HISS run on an O vacancy with added H near the interface of amorphous Al2O3 on bixbyite In2O3(001), 1.2 Å into the amorphous Al2O3 from interface 1 (remark: one site in one model; one charge is only metastable; the passivant doesn't stay bonded at the defect; includes a wider rearrangement of the stack; its depth differs with its charge; the same calculation in HSE06 missed its lab check) finished: +3/+1 transition level above the VBM of bixbyite In2O3 = 3.69 eV